crystal	space group	functional	remark	formation energy per atom [eV per atom]
Al2AsSb	P3m1	LDA	doubtful: it includes the strain energy of another functional's geometry	-0.27